Calculated properties

With r²SCAN+rVV10, we obtain for a freestanding (100)-oriented cubic fluorite CeO2 (Fm-3m) film 6 cation layers thick (per face and per 29 Å² cell: 1 O exchanged, each for 2 Cl) (remark: not checked against measurements) an in-plane surface stress τ in the direction of the 5.43 Å cell vector (positive in tension) of -2.97 N/m, a surface stress f_⊥ (perpendicular to the 5.43 Å cell edge, positive for tension) of -2.98 N/m and a magnitude of the shear component of the surface stress along the 5.43 Å axis of 0.15 N/m.
With transition-state theory on RPBE with PBEsol's prefactor, we obtain for one Bi adatom at the A step of Ru(0001), the step with a square microfacet (remark: the same calculation in r2SCAN+rVV10 missed its lab check on barriers; only a scale, as the barrier is under 3 kT) a Γ_hop per path on the terrace at 250 °C of 7e+10 s⁻¹ and a Γ_hop per path on the terrace at 400 °C of 1.3e+11 s⁻¹.
Calculations on the reaction N-H* + Nb(OEt)5 → N-Nb(OEt)4* + EtOH (first ligand exchange) on β-Si3N4(0001) (NH2: 6.0/nm², NH: 6.0/nm²) (slab area 1.50 nm² per cell) with transition-state theory on HSE06-D3(BJ)//r²SCAN+rVV10 (remark: r2SCAN+rVV10 missed its lab check on barriers; the products lie above the transition state) yield a base-10 log of the elementary-step rate constant, in s⁻¹, from the adsorbed initial state at 100 °C of 3.0, a base-10 log of the elementary-step rate constant, in s⁻¹, from the adsorbed initial state at 200 °C of 5.1, a base-10 log of the elementary-step rate constant, in s⁻¹, from the adsorbed initial state at 300 °C of 6.5 and a base-10 log of the elementary-step rate constant, in s⁻¹, from the adsorbed initial state at 400 °C of 7.4.
With HSE06 ΔSCF on r²SCAN+rVV10 geometries, we obtain for a C atom (in C13H17HfO; bonded to H, 2 C and Hf; one of 8 alike) of the adsorbed product of the step O-H* + Hf(MeCp)2Me(OMe) → O-Hf(MeCp)2(OMe)* + CH4 on hydroxylated monoclinic HfO2(-111), with 2.3 terminal OH and 2.3 bridging OH per nm² (coverage 0.76 per nm²) (remark: not checked against measurements; the product may have lower forms) a core-level C 1s binding-energy shift (relative to C bonded to H, 2 C and Hf in gaseous Hf(MeCp)2Me(OMe), a mean over 4 such atoms) of -0.03 eV.
Calculations on gaseous OMCTS (name: octamethylcyclotetrasiloxane) with binary-encounter-Bethe (BEB) theory on G0W0 levels//ωB97X-D3(BJ) (remark: not checked against measurements) yield an electron-impact TICS at 100 eV of 42.4 Å², an electron-impact TICS at 200 eV of 33.7 Å², an electron-impact TICS at 500 eV of 19.8 Å² and an electron-impact TICS at 1000 eV of 12.0 Å².
With HSE06//r²SCAN+rVV10, we obtain for originally adsorbate-free Ge(100) with buckled dimer rows in p(2×2) order, with 6.3 I nm⁻² added by adsorption (1.28 nm^2 surface supercell) (remark: r2SCAN+rVV10 missed its lab check on level shifts) a modification-induced vacuum level shift, measured against the potential deep inside the slab of 0.74 eV.
Calculations on interstitial N near the interface of amorphous HfO2 on amorphous In3GaZn2O8 (0.6 Å into the amorphous In3GaZn2O8 from interface 2, bonded to 2 O at charge +3, bonded to 2 Hf + 1 In + 1 O at charge -1) with TASK (remark: one site in one model; a metastable level in HSE06; the glass itself may hold the carrier; includes a wider rearrangement of the stack; not converged with the cell's size; the same calculation in HSE06 missed its lab check) yield an ε(+2/0) − E_VBM, a-In3GaZn2O8 of 0.80 eV.
With ωB97M-V/SMD//B3LYP-D4, we obtain for aqueous Ti-O scission with H3PO4 as the etching species (TiF3-OTi(OH)3 cluster for TiO2) (3 additional explicit water molecules, 1 M etchant, pathway in which the metal first binds the incoming group) (remark: this method missed its lab check; includes the metal's uptake of water; the metal may hold too few waters; forms with a further bridge, which can be much lower, were left out) a ΔE_elec of the reactant complex vs. separated reactants of -126.3 kJ mol⁻¹, an electronic energy of the first saddle point (Ti–O bond formation) measured from the separated reactants of -106.5 kJ mol⁻¹, an electronic energy of the 1st intermediate (target bond intact, non-water ligand added to the metal) minus the sum of the electronic energies of the isolated reactants of -153.8 kJ mol⁻¹, an electronic energy, with respect to the isolated reactants, of the second intermediate with the bond unbroken and a new group other than H2O bound to the metal centre of -141.7 kJ mol⁻¹ and a third-step (Ti–O bond scission) transition-state electronic energy relative to the reactants at infinite separation of -104.9 kJ mol⁻¹.